DFT results

Formula	Space group	Method	Bulk modulus B0 [GPa]
Ag2B	Immm	HSE06	115